First-principles data

Ni6IrZn3Al2 [P1], (02-1) surface, no spin; r²SCAN; surface energy: 1.86 J/m²
Os<sub>2</sub>Pr [Ama2], (100) surface plane; r2SCAN+rVV10; surface energy: 1.95 J/m²
Al<sub>3</sub>Ho [R-3m], (01-12) surface plane; r²SCAN; surface energy: 1.31 J/m²
LaMgO<sub>4</sub>Y [I4mm], (105) surface plane; r²SCAN; surface energy: 1.02 J/m²
NiTe<sub>3</sub> [C2/m], (100) surface plane, without spin polarization; r2SCAN+rVV10; surface energy: 0.30 J/m²
Rb2LiLaH6 [Fm-3m], (311) surface; r²SCAN (remark: perhaps lowered by a distortion); surface energy: 0.35 J/m²
Ir<sub>4</sub>Sn<sub>5</sub> [P-4c2], (111) surface plane; r²SCAN (remark: perhaps lowered by a distortion); surface energy: 1.37 J/m²
La<sub>3</sub>Ni<sub>4</sub>Sm [P3m1], (0001) surface plane; r²SCAN; surface energy: 0.45 J/m²
KO<sub>5</sub>Sc<sub>3</sub> [C2/m], (51-2) surface plane; r2SCAN+rVV10; surface energy: 0.98 J/m²
Cu<sub>14</sub>MgO<sub>16</sub> [P-1], (010) surface plane; r2SCAN+U+rVV10; surface energy: 1.19 J/m²
In<sub>7</sub>Li<sub>3</sub>P<sub>8</sub> [I-4m2], (213) surface plane; r2SCAN+rVV10; surface energy: 0.81 J/m²
Na<sub>7</sub>O<sub>6</sub>P [Pna2<sub>1</sub>], (011) surface plane; r²SCAN (remark: may be polar); surface energy: 0.53 J/m²
Sc2MgHfAs4 [I4/mmm], (001) surface; r²SCAN; surface energy: 0.69 J/m²
AgGa<sub>7</sub>Gd<sub>8</sub>O<sub>24</sub> [P2<sub>1</sub>/c], (110) surface plane; r²SCAN (remark: may be polar); surface energy: 1.40 J/m²
BrLaO [P4/nmm], (001) surface plane; r²SCAN; surface energy: 0.09 J/m²
InGa3Te4 [R3m], (11-20) surface; r2SCAN+rVV10; surface energy: 0.72 J/m²